Crystal & Case & Functional & Result \\
\hline
(111)-oriented silicon in which every top surface atom carries one H atom & etch step (*Si)SiH(OH)2 + HF(g) → *SiH + SiHF(OH)2(g) (HF breaking the last Si-Si back bond), 1.15 nm² supercell & r2SCAN+rVV10 & Si-F distance at the transition state (a bond that the reaction forms) 2.04 Å; Si-H distance at the transition state (a bond that the reaction forms) 1.76 Å; fluorine–hydrogen separation in the transition state for the bond that breaks 1.24 Å; TS bond distance of the Si–Si bond cleaved in the reaction 2.68 Å; lower bound on the imaginary frequency of the transition state 930 1/cm \\
low-cristobalite SiO$_2$(101) carrying 4.9 single silanol (≡Si–OH) sites per nm² & etch step (*O)SiF3 + CHF3(g) → *OCHF2 + SiF4(g) (CHF3 breaking the last Si-O back bond; once the site has reacted with 2 HF), 1.63 nm² supercell & r2SCAN+rVV10 & Si-F distance at the transition state (a bond that the reaction forms) 1.67 Å; O-C distance at the transition state (a bond that the reaction forms) 2.68 Å; fluorine–carbon separation in the transition state for the bond that breaks 2.60 Å; silicon–oxygen separation in the transition state for the bond that breaks 1.81 Å \\